{"formula": "Sr2IrAl", "sg": "R3m", "case": "Mössbauer signal from 193Ir nuclei", "xc": "r²SCAN+rVV10", "Ir isomer shift relative to Ir metal [mm/s]": 1.66}